Computed values

optB88-vdW//rev-vdW-DF2 gives the reaction H2* → 2 H* on Ru(0001) precovered with 1.3 dmbd per nm² (1.59 nm² cell, dmbd: 2,3-dimethylbutadiene) (remark: the same calculation in rev-vdW-DF2 missed its lab check on clean surfaces' barriers) an activation barrier from the adsorbed reactant of 0.11 eV, a reverse activation barrier from the separately adsorbed products of 0.64 eV and an energy of the transition state relative to the gas-phase reactant of -0.29 eV.